Crystal, Space group, System, Theory, Remark, Result, expt.
Zr5CrN6, C2/m, -, r2SCAN meta-GGA, not the ground state, mean bond length between the Zr site and its 6 nearest neighbours 2.283 Å, -
C2H4S2, Pna21, +1.5% shear strain between [010] and [100], DFT-LDA, doubtful: the cell may not be fully relaxed, electron band mass 2.36 m0, -
MoSiC2, R3m, -, DFT (PBEsol), -, average volume per atom 11.4 Å³/atom, -
CdPb2O2Cl2, C2/m, -, r2SCAN+rVV10, -, mean bond length between the Pb site and its 3 nearest neighbours 2.328 Å, -
ordered SrSe0.25Te0.75, Cmmm, -, r2SCAN meta-GGA, -, harmonic average of the effective mass of holes over crystal directions 0.405 m0, -
Y4AlP5, I4/m, -, PET-OMAD-S (machine-learned potential), -, average volume per atom 21.0 Å³/atom, -
FeCoPdNi, P2/m, biaxially strained by +0.5% in the (001) plane, DFT (PBEsol), -, lattice parameter along the a axis 4.367 Å; lattice parameter b 2.624 Å; c lattice constant 4.396 Å; theoretical density 9.698 g/cm³; mean nearest-neighbour distance 2.548 Å; shortest Ni nearest-neighbour distance 2.548 Å, -
ordered InAs0.875Sb0.125, P-4m2, biaxially strained by +2.4% in the (001) plane, HSE06 hybrid DFT, -, theoretical bandgap energy 0.00 eV, -
Fe4PtMn3, C2/m, -, DFT (PBEsol), doubtful, theoretical bandgap energy 0.00 eV, -
MnIr3O8, R-3m, "+2% uniaxial strain along [11-20], other dimensions held", rev-vdW-DF2, -, total magnetic moment per atom 0.20 μB/atom, -
Hf3PtS8, P-3m1, -, HSE06+D3(BJ), -, theoretical bandgap energy 1.51 eV, -
TiIr, P4/mmm, sheared by +5.4% between the [001] and [100] axes, HSE12s+SOC, -, theoretical bandgap energy 0.00 eV, "unstrained TiIr (phase not stated): band gap 0 eV (a metal, no gap)"
L21 MnFe2Si, -, -, PBEsol+SOC, -, total magnetic moment per atom 0.75 μB/atom, saturation moment per atom 0.44 μB (L2_1)
C2H7N3Se2, P-1, -, HSE06+D3(BJ), -, theoretical bandgap energy 1.92 eV, -
TaTi3C2Ge2, Pmm2, uniaxially strained by -1.6% along [001], DFT (PBEsol), -, E(ε) − E(0) 2.833 meV per atom; uniaxial stress σ (positive in tension) -3.890 GPa, -
Nb16CuPt, Cmmm, +1.6% biaxial strain in the (010) plane, r2SCAN meta-GGA, -, density of electronic states g(E) within roughly 0.4 eV on either side of the Fermi level 0.954 states/eV per atom; E(ε) − E(0) 5.610 meV per atom; avg. in-plane stress (+ = tension) 3.014 GPa, -